Calculated properties

At the r2SCAN meta-GGA level, SrRh2Al10 (Cmcm) shows a theoretical density of 4.35 g/cm3, a decomposition energy ΔEd (compound minus competing phases) of -10 meV per atom, an energy of cohesion of 4.28 eV atom⁻¹ and a D(EF) of 0.15 per eV per atom.

According to r2SCAN+rVV10, a (001)-oriented Sc4IrIn3 surface (P4/mmm) has a surface energy per unit area of 1.57 J m-2.

According to r2SCAN, from the optical spectrum, Zr5Al3N (P6_3/mcm) has a free-carrier plasma energy of 2.77 eV.

According to Eliashberg theory (on r2SCAN's linear response, with PBEsol's spin-orbit correction), Hf2ZrN2 (R-3m) has a λ⟨ω²⟩ (r2SCAN, with any SOC correction) of 489 meV² and a logarithmic average phonon frequency ω_log in r2SCAN, including any spin-orbit correction of 26.6 meV.